Li2Sn3O7 (space group C2, #5), hydrogen interstitial | a hydrogen-like model (on r2SCAN+rVV10's band mass) (remark: a hydrogen-like estimate) | min(E_T − E_V, E_C − E_T) for the deepest defect level in DD-RSH-CAM 0.04 eV | DD-RSH-CAM donor level of H_i below the conduction band minimum 0.04 eV
LiY2AsO6(112) surface (space group P2_1/c, #14) | r2SCAN | surface energy σ 1.3 J m⁻²
Lu27In7ZrN35(10-11) surface (space group R3, #146) | r2SCAN | surface energy σ 1.9 J m⁻²
Sc5Hf3 (space group P-6m2, #187) | PBEsol | bulk modulus 78 GPa
Ni12ZnSb3 (space group P4/mmm) | r2SCAN | bulk modulus 188 GPa
monoclinic InGaO3 (space group C2/m) | HSE06 | theoretical band gap 3.4 eV; vs experimental value: band gap = 3.3 eV (β-Ga2O3 type, approximate)
WFeAl2Si2 (space group F222, #22), neutral vacancy on the iron sublattice | r2SCAN | total magnetic moment change ΔM upon vacancy formation 0.00 μB
La5RhTe4 (space group C2/m) | a learned potential, on slabs that it relaxed and DFT didn't | mean surface energy γ of the equilibrium morphology (slabs relaxed by ML force field, not by DFT) 0.59 J m⁻² | area fraction of the dominant facet family in the Wulff shape (MLIP-relaxed slabs, no DFT relaxation) 59 % | flatness of the equilibrium crystal shape from slabs relaxed with a machine-learning potential rather than DFT 1.25 | equilibrium morphology elongation (slabs optimised with an ML potential, not with DFT) 1.04 | Wulff particle sphericity Ψ (surface slabs relaxed by a machine-learning force field, not DFT) 0.81